Calculated properties

Formula  Symmetry  System  Functional  Remark  Defect formation energy [eV]
Al1 Cr8 Zr3  P3m1  neutral Cr vacancy defect (site 2 of 4), relative to the pure elements, supercell of 36 atoms  r2SCAN+rVV10  -  1.76
MgZn2O3  I-4m2  neutral Mg vacancy, 30-atom cell, from the pure elements  DFT (r2SCAN)  -  8.81
ScCu4ZnAl2  P4/mmm  neutral Cu vacancy, 32-atom cell, from the pure elements  DFT (r2SCAN)  -  0.45
Ag1 Ca2 Pd3 Sb4  P-4m2  neutral Ca vacancy defect, relative to the pure elements, supercell of 30 atoms  DFT (PBEsol)  -  3.29
Au2 Pt1  I4/mmm  neutral Pt interstitial, 27-atom host supercell, Au-rich regime  DFT (r2SCAN)  doubtful  5.82
Hf4 Ni1 Si1  P4/mcc  neutral Hf vacancy defect, relative to the pure elements, supercell of 24 atoms  MACE-MPA-0 (machine-learned potential)  -  3.08
Mo1 Ta8  I4/mmm  neutral interstitial C atom, relative to the pure elements, supercell of 27 atoms  OFR2  doubtful: it includes the strain energy of another functional's geometry  -1.02
Co1 F5 Mg1  C2/c  neutral Co vacancy defect, relative to the pure elements, supercell of 28 atoms  r2SCAN+rVV10  not the ground state  10.17
Al1 Pd1 Ti1 Zn1  F-43m  neutral Ti on the Pd site, relative to the pure elements, supercell of 32 atoms  SCAN+rVV10  doubtful: it includes the strain energy of another functional's geometry  1.39
ordered In0.75Ga0.25P0.5As0.5  Fmm2  neutral As on the P site, relative to the pure elements, supercell of 32 atoms  r2SCAN+D4  doubtful: it includes the strain energy of another functional's geometry  -0.01
Sn3Sb2As  I4/mmm  neutral Sn-on-As antisite, 30-atom cell, from the pure elements  hybrid DFT (HSE06)  doubtful: it includes the strain energy of another functional's geometry  0.23
ScHfZr2N4  P2/m  neutral C interstitial, 32-atom cell, from the pure elements  BEEF-vdW  doubtful: it includes the strain energy of another functional's geometry  4.55
MgZn3Sn2O8  Imm2  neutral O vacancy (next to 1 Sn and 3 Zn), 28-atom cell, from the pure elements  MACE-MPA-0 (machine-learned potential)  -  4.27
TaNb3V2C3  P3m1  neutral Ta vacancy, 36-atom cell, from the pure elements  MACE-MPA-0 (machine-learned potential)  -  4.37
Cd1 K2 O4 Pb1  P2/m  neutral Pb vacancy defect, relative to the pure elements, supercell of 32 atoms  hybrid DFT (HSE06)  doubtful: it includes the strain energy of another functional's geometry  9.07
In7P5As2  P1  neutral In vacancy (site 5 of 7), 28-atom cell, from the pure elements  r2SCAN+SOC  doubtful: it includes the strain energy of another functional's geometry  4.39
Hf2Zr4TiN7  Cm  neutral Zr vacancy (site 4 of 4), 42-atom cell, from the pure elements  PET-OMat-S (machine-learned potential)  -  2.64
ScInTe2  R3m  neutral Te vacancy (site 1 of 2), 28-atom cell, from the pure elements  hybrid DFT (HSE06)  doubtful: it includes the strain energy of another functional's geometry  3.17
ordered NbW0.5Mo1.5  Cmmm  neutral Nb on the W site, relative to the pure elements, supercell of 36 atoms  DFT (PBEsol)  -  -0.15
Al3 Au8 La3  P-1  neutral Al vacancy defect (5-fold site), relative to the pure elements, supercell of 28 atoms  DFT (r2SCAN)  -  1.67
Co5 Fe1 Ga2  I4/mmm  neutral Fe on the Ga site, relative to the pure elements, supercell of 32 atoms  DFT (PBEsol)  -  0.42
B2 Mg1 S4  I4/m  neutral Mg vacancy defect, relative to the pure elements, supercell of 56 atoms  r2SCAN+D3(BJ)-ATM  -  4.82
As1 Ca1 Cu1  P31m  neutral Ca vacancy defect, relative to the pure elements, supercell of 27 atoms  DFT (PBEsol)  -  3.36
Sn3Ge4Si5  Pm  neutral Si vacancy (site 5 of 5), 24-atom cell, from the pure elements  PET-MAD-S 1.6 (machine-learned potential)  -  1.56
Fe3 Ni4 Pd1 Pt4  Pm  neutral Fe vacancy defect (next to 5 Ni and 7 Pt), relative to the pure elements, supercell of 24 atoms  MACE-MPA-0 (machine-learned potential)  -  1.35
Ba3 Bi4 Li4  C2/m  neutral Li interstitial, relative to the pure elements, supercell of 33 atoms  DFT (PBEsol)  -  0.03
C6 Hf1 Ta5  P4/mmm  neutral C vacancy defect (site 2 of 4), relative to the pure elements, supercell of 48 atoms  BEEF-vdW  doubtful: it includes the strain energy of another functional's geometry  0.80
Ge5 Sn1 Te6  Pm  neutral Te vacancy defect (site 1 of 4), relative to the pure elements, supercell of 24 atoms  hybrid DFT (HSE06)  doubtful: it includes the strain energy of another functional's geometry  1.92
Al7 Co1 Ni3 Rh3  P1  neutral Ni on the Al site (site 4 of 7), relative to the pure elements, supercell of 28 atoms  OFR2  doubtful: it includes the strain energy of another functional's geometry  1.48
Mn1 O4 Ti1  P2_1/c  neutral Ti vacancy defect, relative to the pure elements, supercell of 36 atoms  rMS-RPBEl  doubtful: it includes the strain energy of another functional's geometry  13.54
Ag1 Cu8 Sn3  C2  neutral Cu vacancy defect (site 3 of 5), relative to the pure elements, supercell of 48 atoms  vdW-DF-C09  doubtful: it includes the strain energy of another functional's geometry  0.40
barium bismuth oxyborate  C2/m  neutral O interstitial, relative to the pure elements, supercell of 42 atoms  SCAN  doubtful: it includes the strain energy of another functional's geometry  0.50